With r2SCAN+rVV10, we obtain for a (111)-oriented surface of K2InAlSn4 (Cc) (remark: may be polar) a surface energy σ of 0.62 J/m².

Calculations on a (010)-oriented surface of La2Lu(BO3)3 (P2_1/c) with r2SCAN yield a surface energy σ of 0.99 J/m².

Calculations on a (210)-oriented surface of MgBeSiO4 (Pnma) with r2SCAN yield a surface energy σ of 0.92 J/m².

With r2SCAN, we obtain for the (10-10) surface of MgZn4Se5 (P3m1) a surface energy σ of 0.40 J/m².

Calculations on a (11-1)-oriented surface of SmHfZr4GeNbO16 (P2) with r2SCAN yield a surface energy σ of 0.97 J/m².

With r2SCAN+rVV10, we obtain for a (141)-oriented surface of Cs6Ta5ReOCl4F30 (P1) a surface energy σ of 0.18 J/m².

Calculations on the (10-14) surface of CaAl2Sb2 (R-3m) with r2SCAN+rVV10 yield a surface energy σ of 0.58 J/m².

Calculations on a (110)-oriented surface of zinc-blende ZnS (F-43m) with r2SCAN+rVV10 yield a surface energy σ of 0.69 J/m².

With r2SCAN+U, we obtain for a (100)-oriented surface of Nb5V4O12 (Pmn2_1) a surface energy σ of 2.06 J/m².

Calculations on the (20-23) surface of TaNbB4 (P6/mmm) with r2SCAN yield a surface energy σ of 2.18 J/m².

Calculations on a (10-11)-oriented surface of LuBi (P-6m2) with r2SCAN yield a surface energy σ of 0.71 J/m².

Calculations on the (111) surface of PbTe3 (P4/mmm) with r2SCAN+rVV10 yield a surface energy σ of 0.33 J/m².

With r2SCAN+rVV10, we obtain for a (100)-oriented surface of InTe (Pm-3m) (remark: perhaps lowered by a distortion) a surface energy σ of 0.20 J/m².

With r2SCAN, we obtain for the (10-10) surface of Co5Ir (P-62m) a surface energy σ of 2.30 J/m².

Calculations on a (211)-oriented surface of Os2TiAl (Fm-3m) with r2SCAN yield a surface energy σ of 3.06 J/m².

With r2SCAN, we obtain for a (001)-oriented surface of Sc3P2S (Immm) a surface energy σ of 0.78 J/m².

With r2SCAN+rVV10, we obtain for a (101)-oriented surface of defect chalcopyrite ZnGa2Te4 (differently terminated) a surface energy σ of 0.57 J/m².

With r2SCAN, we obtain for a (001)-oriented surface of K2TiZnSi2 (P-4m2) a surface energy σ of 0.11 J/m².

With r2SCAN+rVV10, we obtain for a (21-30)-oriented surface of WTe (P6_3/m) a surface energy σ of 0.19 J/m².

Calculations on the (001) surface of Na2SbBr5 (P-1) with r2SCAN+rVV10 yield a surface energy σ of 0.12 J/m².

With r2SCAN, we obtain for the (121) surface of Ta2Nb4PtAl (Pmmm) a surface energy σ of 2.40 J/m².

With r2SCAN+U, we obtain for the (011) surface of KCuO2 (Pmmm) a surface energy σ of 0.39 J/m².

Calculations on a (110)-oriented surface of Ca4MgNi3H12 (Im-3m) (spin-restricted) with r2SCAN yield a surface energy σ of 0.59 J/m².

With r2SCAN, we obtain for a (001)-oriented surface of KSbP2S6 (P2_1) a surface energy σ of 0.18 J/m².